DFT results

formula, case, theory, remark, result
2H-WSe2 (P63/mmc) with Ti on 4.17% of the W sites (6.7×10²⁰ cm⁻³), "bulk layered crystal, periodic array of neutral dopants, at the undoped r2SCAN+rVV10 lattice, no spin-orbit coupling", TASK on r2SCAN+rVV10 geometries, not checked against measurements, calculated host E_g without dopants 1.395 eV
cubic SrTiO3 (Pm-3m) with Nb on 6.25% of the Ti sites (1.0×10²¹ cm⁻³), "periodic array of neutral dopants, at the undoped r2SCAN lattice, no spin-orbit coupling", HSE06 on r2SCAN geometries, not checked against measurements, calculated host E_g without dopants 3.306 eV
GaN (P63mc) with P on 2.78% of the N sites (1.2×10²¹ cm⁻³), "periodic array of neutral dopants, at the undoped r2SCAN lattice, no spin-orbit coupling", r²SCAN, not checked against measurements, calculated host E_g without dopants 2.327 eV; calculated occupied–unoccupied gap of the doped cell on the sampled k-grid 2.083 eV
γ-InSe (R3m) doped with Br on 6.25% of the Se sites (1.1×10²¹ cm⁻³), "bulk layered crystal, ordered array of neutral dopants, site bonded to 3 In in the upper half of its layer (along z), undoped r2SCAN+rVV10 lattice, site symmetry 3m, no SOC", HSE06 on r2SCAN+rVV10 geometries, not checked against measurements, calculated host E_g without dopants 1.119 eV
"Zr-doped GaAs (F-43m, 6.25% of Ga sites substituted, 1.4×10²¹ cm⁻³)", "periodically doped with neutral impurities, r2SCAN cell parameters from before doping, excluding SOC", HSE06 on r2SCAN geometries, not checked against measurements, calculated host E_g without dopants 1.300 eV; calculated Δ(E_C − E_V) on doping for the host-like band edges 0.343 eV
antimony-doped 2H-MoTe2 (P63/mmc) at a doping concentration of 1.6×10²¹ cm⁻³ (6.25% of Te sites), "ordered uncharged dopants in a bulk layered crystal, r2SCAN+rVV10-optimized lattice of the undoped material, spin-orbit effects ignored", LAK on r2SCAN+rVV10 geometries, not checked against measurements, calculated host E_g without dopants 0.942 eV
α-Ga2O3 (R-3c) doped with Ti on 1.56% of the Ga sites (6.5×10²⁰ cm⁻³), "neutral dopant array, unrelaxed cell (undoped r2SCAN lattice), site symmetry 1, SOC off", LAK on r2SCAN geometries, not checked against measurements, calculated host E_g without dopants 3.834 eV
"S-doped BP (F-43m, 6.25% of P sites substituted, 2.7×10²¹ cm⁻³)", "periodically doped with neutral impurities, r2SCAN cell parameters from before doping, excluding SOC", LAK on r2SCAN geometries, not checked against measurements, calculated host E_g without dopants 1.767 eV
bulk BP (F-43m) in which 1.56% of the phosphorus sites are occupied by germanium (impurity density 6.7×10²⁰ cm⁻³), "periodically doped with neutral impurities, r2SCAN cell parameters from before doping, excluding SOC", TASK on r2SCAN geometries, not checked against measurements, calculated host E_g without dopants 1.481 eV